Within optB88-vdW//r2SCAN+rVV10, bis(ethylcyclopentadienyl)ruthenium adsorbed on a full inhibitor layer of methanesulfonic acid (bound by MeSO3H → CH3SO3* + ½ H2; 5.4 per nm²) on bare Cu(111) (1.48 nm² cell) (remark: not checked against measurements; the reference layer relaxed to a lower form) is found to have a non-dissociative adsorption energy (negative if bound) of -0.84 eV.
Within rev-vdW-DF2//r2SCAN+rVV10, H2 adsorbed on a full inhibitor layer of aniline (bound by aniline + OH* → C6H6N* + H2O; 3.6 per nm²) on wurtzite CoO(0001) with 5.7 bridging OH per nm² (a model of native cobalt oxide) (1.40 nm² periodic slab model) (remark: r2SCAN+rVV10 missed its lab check on layers' densities and losses; includes a rearrangement of the surface; the reference surface relaxed to a lower form; this method nearly closes the oxide's gap) is found to have a non-dissociative adsorption energy (negative if bound) of -0.20 eV.
(cyclopentadienyl)tris(dimethylamido)hafnium adsorbed on a full inhibitor layer of bis(dimethylamino)dimethylsilane (bound by SiMe2(NMe2)2 → SiC6H17N2* + ½ H2; 1.9 per nm²) on bare Ru(0001) surface (1.57 nm² periodic slab model) was studied in r2SCAN+rVV10 (remark: not checked against measurements), where its non-dissociative adsorption energy (negative if bound) equals -0.80 eV.
Within ωB97M-V//r2SCAN+rVV10, MoO2Cl2 adsorbed on a full inhibitor layer of (dimethylamino)trimethylsilane (bound by SiMe3(NMe2) + H* → SiC3H9* + C2H7N; 2.8 per nm²) on a-SiO₂ with a surface OH coverage of 4.1 per nm² (1.45 nm² periodic slab model) (remark: not checked against measurements; one patch of a glass that a learned potential made; the slab has a lower form) is found to have a non-dissociative adsorption energy (negative if bound) of -0.48 eV.